We ran DFT (r2SCAN) on ZrRhPdGa (I-4m2) and found that its magnitude of e²qQ/h at the Ga site is 6.68 MHz and its highest ν_NQR(Ga) is 3.34 MHz.
When BaPd2Sb2 (I4/mmm) is calculated with r2SCAN+rVV10, the magnitude of e²qQ/h at the Pd site is 18.1 MHz, the highest ν_NQR(Pd) is 5.43 MHz, the zz component of the Sb electric-field-gradient tensor in its principal axis system is 21.5 ×10²¹ V/m², the EFG asymmetry (Sb) is 0.00, the magnitude of e²qQ/h at the Sb site is 283 MHz and the highest ν_NQR(Sb) is 84.9 MHz.